Computed values

Crystal  System  Functional  Remark  Result
CH3OH adsorbed on Ru(0001) precovered with 2.9 PF3 per nm²  1.02 nm² cell  rev-vdW-DF2  this method missed its lab check on clean surfaces  adsorption energy, with more negative values meaning stronger binding -0.93 eV; adsorption energy difference from the bare surface (positive if weaker) -0.17 eV
Cu(dmap)2 adsorbed on Al-terminated θ-CuAl2(001) precovered with 5.5 C2H5 per nm²  1.83 nm² cell, dmap: 1-dimethylamino-2-propoxide  r2SCAN+rVV10//rev-vdW-DF2  the same calculation in rev-vdW-DF2 missed its lab check on clean surfaces; the surface itself rearranges; the layer rearranges into a higher form than its reference, and a lower one may exist; an adsorbed state may be short-lived; it may split as it lands  adsorption energy, with more negative values meaning stronger binding -1.42 eV
N2O adsorbed on the (111) surface of Rh precovered with 2.5 Me-amd per nm²  1.57 nm² cell, Me-amd: N,N'-dimethylacetamidinate  RPBE//rev-vdW-DF2  the same calculation in rev-vdW-DF2 missed its lab check on clean surfaces  adsorption energy, with more negative values meaning stronger binding 0.22 eV
MoCl5 on amorphous HfO2 bearing 6.7 nm⁻² F  not dissociated, surface concentration 0.84E14 cm-2  rev-vdW-DF2//r2SCAN+rVV10  not checked against measurements; partly dissociated, with a bond stretched by over 18%; one small patch, and a learned potential made the glass; the surface is metastable, as it has a lower form; a bond of the surface opens  E_ad (negative values indicate attraction to the surface) -1.31 eV
Ru(EtCp)2 adsorbed on fluorinated bixbyite Y2O3(111), with 3.1 bridging F per nm²  coverage 0.52 per nm², intact  rev-vdW-DF2//r2SCAN+rVV10  not checked against measurements  E_ad (negative values indicate attraction to the surface) -1.10 eV
Si2H6 adsorbed on α-cristobalite SiO2(101) with 4.9 F per nm²  coverage 0.61 per nm², intact  HSE06-D3//r2SCAN+rVV10  not checked against measurements  E_ad (negative values indicate attraction to the surface) -0.39 eV
adsorbed methanol (MeOH) on the bare (100) facet of TiC  not dissociated, surface concentration 0.82E14 cm-2  RPBE  the same calculation in r2SCAN+rVV10 missed its lab check  E_ad (negative values indicate attraction to the surface) -0.23 eV
CH4 on amorphous Ta2O5 with 4.7 OH/nm²  not dissociated, surface concentration 0.79E14 cm-2  RPBE-D3//r2SCAN+rVV10  not checked against measurements; one small patch, and a learned potential made the glass; the surface is metastable, as it has a lower form  E_ad (negative values indicate attraction to the surface) -0.29 eV